Calculated properties

4H-SiC, B_C–Ga_Si center, most stable geometry for each charge state by DD-r2SCAN (remark: not checked against measurements) -> P_min (q = 0), lowest principal value of the elastic dipole tensor P_ij (P > 0 for expansion) 3.7 eV, intermediate principal elastic dipole component, charge 0 (sign convention: positive = expansive) 17.2 eV, largest principal value of the elastic dipole tensor in charge state 0 (positive for lattice expansion) 18.3 eV